## single N-for-O substitution in an amorphous oxide with cation composition In:Ga:Zn = 3:2:1, O site with Ga–O = 1.82 Å, Zn–O = 1.88 Å and In–O = 2.14 Å before defect formation
HSE06 (relaxed in HSE06) results
remark: a learned potential made the glass; not checked against measurements, and a related check on crystals missed; one site in one model
E_c − ε(+/0): -0.04 eV
ε(+/0) − E_v: 2.52 eV